Computed values

## nitrogen-on-oxygen substitutional defect in amorphous indium-gallium-zinc oxide (In:Ga:Zn molar ratio of 1:2:1), O site, first coordination shell in the undefected structure: 2 Ga (1.82, 1.87 Å) + 1 In (2.08 Å)
DD-PBE0 results
remark: a learned potential made the glass; not checked against measurements, and a related check on crystals missed; one site in one model; includes a lasting rearrangement of the glass
(+1/-1) level's depth below the conduction band minimum: 1.41 eV